Q: What does DFT (PBEsol) give for substitutional Te on the As site in orthorhombic Al4P2AsSb (No. 38) (1 in 6) (remark: doubtful)?
A: The ΔE_sub is 0.75 eV.

Task: estimate the SG4 result for S substituting for Te in Cd2HgSe2Te (P3m1) (1 in 4).
Answer: ΔE_sub -0.20 eV